{"compound": "Al3Rh2Mn", "space_group": "P4/mmm", "system": "-1.5% biaxial strain parallel to (001)", "method": "HISS", "V/N [Å³ per atom]": 13.6}